Simulation summary

[r2SCAN] Ta2Ti4C5 (#12), dilute O solute: solution energy of O on the C site = -4.92 eV, solution energy of O on the C site at saturation = 0.53 eV, volume change per O atom substituting for C = -1.0 Å3
[HSE06] YNa2IO6 (#14): theoretical E_g^dir = 4.77 eV, theoretical band-gap energy (incl. SOC) = 4.78 eV
[r2SCAN] (010)-oriented RbLi6B2O6F surface (#62): γ_surf = 0.36 J m⁻²
[r2SCAN+rVV10] NiBa3C6 (#176): heat of formation = -0.13 eV per atom